First-principles data

As measured, unstrained Sr2Nb2O7 (phase not stated) has a band gap of 3.9 eV (indirect, with tail to 3.4 eV, photoelectrolysis quantum efficiency). monoclinic Sr₂Nb₂O₇ (C2/m) (at the lattice parameters of Ca₂Nb₂O₇) was studied in HSE06, where its calculated band-gap energy equals 5.76 eV.
HT-LiCoO₂ (+1.2% strain applied along the [11̄00] axis) was studied in SCAN0, where its calculated lowest direct bandgap equals 5.943 eV.
Within r2SCAN, IrSbAs (P21/c) (remark: without LO-TO splitting) is found to have a highest Γ-point phonon frequency of 292 cm^-1.
Within PET-OMat-S (machine-learned potential), monoclinic CaMgAsN₃ (P2₁) is found to have a Voigt–Reuss–Hill shear modulus of 58.48 GPa, an E_Hill of 149.6 GPa, a maximum zone-centre phonon frequency ω_max of the modelled cell of 798.5 cm^-1, an enthalpy of mixing ΔH_mix from the Cmc21 end members Mg₂AsN₃ and Ca₂AsN₃ of 1.632 meV/atom, a Voigt-Reuss-Hill Poisson ratio ν_VRH of 0.279 and an aggregate compressional wave velocity VP of 7.256 km s⁻¹.
orthorhombic CrPt₂ (Immm) was studied in PET-OMat-S (machine-learned potential) (remark: not the ground state; without LO-TO splitting), where its highest Γ-point phonon frequency equals 206 cm^-1.
Within HSE06, hexagonal Sc₂GeTe (P6₃/mmc) (+2.4% strain applied along the [112̄0] axis) is found to have a V/N of 23.6 Å^3/atom.
hexagonal HfTiSi (P6̄2m) was studied in HSE06 (remark: doubtful: it includes the strain energy of another functional's geometry), where its ΔEf equals -0.83 eV atom⁻¹.
Within r2SCAN+rVV10, rhombohedral MnTiF₆ (R3̄) is found to have a highest spin moment of any atom of 4.375 Bohr magnetons.
Within PBEsol, monoclinic Ga₃AlN₃As (Cm) is found to have an electronic density of states near the Fermi level (within about 0.2 eV) of 0.061 states/eV per atom.
Within r2SCAN, tetragonal NaInSe₂ (I4̄2d) (remark: without LO-TO splitting) is found to have a highest Γ-point phonon frequency of 217 cm^-1.
Within PET-OMAD-S (machine-learned potential), cubic ZrNbV₄ (F4̄3m) is found to have a Voigt–Reuss–Hill shear modulus of 11.09 GPa, an E_Hill of 32.44 GPa, a second-order elastic constant C11 of 163.6 GPa, a second-order elastic constant C12 of 138.6 GPa, a second-order elastic constant C44 of 10.25 GPa and a Voigt-Reuss-Hill Poisson ratio ν_VRH of 0.463.
hexagonal NbCoSi (P6̄2m) was studied in r2SCAN, where its crystallographic density Dx equals 7.510 g cm⁻³, its mean distance to the closest neighbouring atom equals 2.435 angstrom, its a equals 6.155 angstrom, its unit-cell edge length c equals 3.638 angstrom and its ⟨d⟩ from the Nb site to its 15 NNs equals 2.853 angstrom.
Within SG4, tetragonal TaCu₂Al (P4/mmm) is found to have a ΔEf of -0.02 eV atom⁻¹.
tetragonal Zn₂GeTe₄ (I4̄2m) was studied in PBEsol, where its direction-averaged hole mass mh (harmonic mean) equals 0.214 m0, its Voigt–Reuss–Hill shear modulus equals 18.37 GPa, its E_Hill equals 46.14 GPa, its second-order elastic constant C11 equals 47.20 GPa and its second-order elastic constant C12 equals 16.44 GPa.
monoclinic SrCa₃Cl₄Br₄ (Cm) was studied in SevenNet-l3i5 (machine-learned potential), where its V/N equals 30.6 Å^3/atom.
tetragonal Y₂FeZnC (P4/mmm) was studied in PET-OMat-S (machine-learned potential), where its Voigt–Reuss–Hill shear modulus equals 56.58 GPa, its E_Hill equals 143.2 GPa, its second-order elastic constant C11 equals 207.2 GPa, its second-order elastic constant C12 equals 25.22 GPa, its second-order elastic constant C13 equals 39.55 GPa and its second-order elastic constant C33 equals 313.2 GPa.
rhombohedral Pt₃Au₅ (R3̄m) was studied in HISS, where its V/N equals 16.5 Å^3/atom.
rhombohedral BaLa₂Ni (R3m) was studied in BLYP (remark: doubtful: it includes the strain energy of another functional's geometry), where its ΔEf equals -0.16 eV atom⁻¹.
Hf2SSe2Te (P3m1) was studied in r2SCAN, where its electronic density of states near the Fermi level (within about 0.2 eV) equals 0.174 states/eV per atom.
rhombohedral GaAlN₂ (R3m) was studied in TM, where its V/N equals 10.9 Å^3/atom.
As measured, unstrained In4Te3 (In4Se3 type, orthorhombic, Pnnm) has a band gap of 0.48 eV (direct). Within r2SCAN, rhombohedral In₄Te₃ (R3̄m) (at the lattice parameters of Bi₄Te₃) is found to have a calculated band-gap energy of 0.00 eV.
Within TM, BeCdGe2P4 (I-4) is found to have a direction-averaged hole mass mh (harmonic mean) of 0.254 m0.
Within HSE06+D3, HfW2O8 (P-3m1) (-0.8% biaxial strain in the (0001) plane) is found to have a wavenumber of the lowest-lying optical phonon at the Brillouin zone centre (negative if imaginary) of 38.88 cm^-1.
Within r2SCAN, Zr4AuIn (P2/m) is found to have an electronic density of states near the Fermi level (within about 0.4 eV) of 0.868 states/eV per atom and a maximum zone-centre phonon frequency ω_max of the modelled cell of 216.3 cm^-1.